Simulation summary

When Ni at the Σ5 (001) twist grain boundary in fcc Rh (substituting for Rh, 1.38 solute atoms per nm²) is calculated with PBEsol + Landauer transport (remark: the same calculation in r2SCAN missed its lab check on pure metals' clean boundaries; what a magnetic solute adds depends strongly on the functional; the functionals differ on the solute's moment; may not be converged; its magnetic state is unsure), the ΔRA relative to the clean boundary is 0.017 fΩ m², the ASR (area-specific resistance) is 0.438 fΩ m², the average electron reflection coefficient is 50.9 % and the Landauer conductance per unit cross-sectional area is 1.162 ×10¹⁵ S/m².
We ran LAK + Landauer transport on Ru at the Σ9 (111)/(-1-15)[1-10] asymmetric tilt grain boundary in fcc Cu (replacing Cu, 3.01 solute atoms per nm²) (remark: the same calculation in r2SCAN missed its lab check on pure metals' clean boundaries; a lower structure may exist; may not be converged) and found that its ΔRA relative to the clean boundary is 0.195 fΩ m², its ASR (area-specific resistance) is 0.340 fΩ m², its R̄ (incident from (111) grain) is 27.2 %, its R̄ (incident from (-1-15) grain) is 28.0 % and its Landauer conductance per unit cross-sectional area is 0.8114 ×10¹⁵ S/m².
We ran LAK + Landauer transport on Cu at the Σ5 (310)[001] symmetric tilt grain boundary in fcc Ir (substituting for Ir, 1.07 solute atoms per nm²) (remark: the same calculation in r2SCAN missed its lab check on pure metals' clean boundaries; may not be converged) and found that its ΔRA relative to the clean boundary is -0.003 fΩ m², its ASR (area-specific resistance) is 0.817 fΩ m², its average electron reflection coefficient is 62.2 % and its Landauer conductance per unit cross-sectional area is 0.7615 ×10¹⁵ S/m².
We ran LAK + Landauer transport on Mo at the Σ3 symmetric tilt GB (coherent twin, plane (112), axis [1-10]) in bcc W (replacing W, 2.71 solute atoms per nm²) (remark: the same calculation in r2SCAN missed its lab check on pure metals' clean boundaries; may not be converged) and found that its ΔRA relative to the clean boundary is 0 fΩ m², its ASR (area-specific resistance) is 1.10 fΩ m², its average electron reflection coefficient is 44.6 % and its Landauer conductance per unit cross-sectional area is 0.4050 ×10¹⁵ S/m².
We ran PBEsol + Landauer transport on Ag solute at the Σ19(116)[1-10] symmetric tilt GB in bcc Mo (replacing Mo, 1.63 solute atoms per nm²) (remark: the same calculation in r2SCAN missed its lab check on pure metals' clean boundaries; may not be converged) and found that its ΔRA relative to the clean boundary is 0.045 fΩ m², its ASR (area-specific resistance) is 0.865 fΩ m², its average electron reflection coefficient is 52.4 % and its Landauer conductance per unit cross-sectional area is 0.6055 ×10¹⁵ S/m².
We ran r2SCAN + Landauer transport on NiAl (CsCl structure) Σ3 (111)[1-10] STGB containing Zn substituted for Al (solute coverage 1.76 atoms/nm²) (remark: this method missed its lab check on pure metals' clean boundaries; the solute hardly binds there; the solute's site lies off the boundary plane; may not be converged) and found that its ΔRA relative to the clean boundary is 0.031 fΩ m², its ASR (area-specific resistance) is 0.730 fΩ m², its average electron reflection coefficient is 44.1 % and its Landauer conductance per unit cross-sectional area is 0.6040 ×10¹⁵ S/m².
We ran r2SCAN + Landauer transport on Mg substituting for Ti at the (113) twin boundary in C54 TiSi2 (1.4 solute atoms per nm², with a the shortest axis and c the longest) (remark: this method missed its lab check on pure metals' clean boundaries; may not be converged) and found that its ΔRA relative to the clean boundary is 0.39 fΩ m², its ASR (area-specific resistance) is 2.06 fΩ m², its average electron reflection coefficient is 55.3 % and its Landauer conductance per unit cross-sectional area is 0.2686 ×10¹⁵ S/m².
We ran PBEsol + Landauer transport on titanium substituted for silicon at the (111) twin boundary in MnP-structured NiSi (solute coverage 0.88 atoms/nm²) (remark: the same calculation in r2SCAN missed its lab check on pure metals' clean boundaries; may not be converged) and found that its ΔRA relative to the clean boundary is 0.11 fΩ m², its ASR (area-specific resistance) is 1.58 fΩ m², its average electron reflection coefficient is 49.5 % and its Landauer conductance per unit cross-sectional area is 0.3137 ×10¹⁵ S/m².